1. O3-type NaVS2: DFT (PBE) (remark: not the ground state) magnetic moment 0.50 μB/atom
2. W3VSSe7 (P3m1): PBE+D3(BJ) magnetic moment 0.07 μB/atom
3. BFN (P4/mmm), (001)-plane biaxial strain: +1.6%: DFT (PBEsol) magnetic moment 0.41 μB/atom
4. Co2PtNi (P4/mmm): DFT (PBE) magnetic moment 1.17 μB/atom
5. MnFe2 (P-3m1), -3% biaxial strain in the (0001) plane, other dimensions held: DFT (PBEsol) magnetic moment 1.58 μB/atom
6. AgNdO2 (I4_1/amd): PBEsol+U magnetic moment 0.75 μB/atom
7. RuCoAl2 (P4/mmm), at the lattice parameters of RuRhAl2: vdW-DF-cx magnetic moment 0.00 μB/atom
8. TiVO4 (I-4m2): PBEsol+U magnetic moment 0.17 μB/atom
9. FePt2Ni (P4/mmm): DFT (PBE) magnetic moment 1.19 μB/atom
10. barium nickel tungstate (Fm-3m), +4.5% shear deformation between [110] and [001]: DFT (PBEsol) magnetic moment 0.20 μB/atom
11. Pd14Ni6Bi6Sb (R-3): DFT (PBE) magnetic moment 0.00 μB/atom
12. ScCuMn2S4 (P4/mmm): DFT (PBEsol) magnetic moment 0.32 μB/atom
13. TaNb2MoCo8 (R3m), (0001)-plane biaxial strain: +1%: DFT (PBEsol) (remark: doubtful) magnetic moment 0.09 μB/atom
14. iron (I4/mmm), +4.5% shear deformation between [100] and [001]: SCAN magnetic moment 0.00 μB/atom; vs experiment: Fe (bct, I4/mmm): saturation moment per atom 2.2 μB (40 K, 0.8 nm film on MgO(001), Au capped, polarised neutron reflection)
15. VC (Fm-3m), on the lattice of TaC: PW91 magnetic moment 0.00 μB/atom
16. PtAgRu4 (P4/mmm): DFT (PBE) magnetic moment 0.48 μB/atom
17. Ge2MoCrTe6, sheet: DFT-LDA magnetic moment 0.58 μB/atom
18. RbYCr2O6 (P4/mmm), ferromagnetic (110) sheets with alternating magnetization: hybrid DFT (HSE06) magnetic moment 0.00 μB/atom
19. FePtPd2 (Fm-3m): WC magnetic moment 0.96 μB/atom
20. Zn2FeSi (Fm-3m), at 12 GPa: DFT (PBEsol) magnetic moment 0.35 μB/atom
21. chromium(II) selenide (P6_3/mmc): DFT (PBEsol) (remark: not the ground state) magnetic moment 1.63 μB/atom
22. Cs4SrNi3F12 (R-3m): PBE+U magnetic moment 0.30 μB/atom
23. CuGaO2 (P3m1), at 4 GPa: PBEsol+U magnetic moment 0.03 μB/atom
24. YCu2Er (Fm-3m), on the lattice of YCu2In: PBE+U magnetic moment 0.76 μB/atom